## ZrSn2S4Se2 [Cm], +2.4% uniaxial strain along [010]
rev-vdW-DF2 results
remark: doubtful: the gap is so narrow that the bands may be inverted
CBM effective mass: 0.47 m0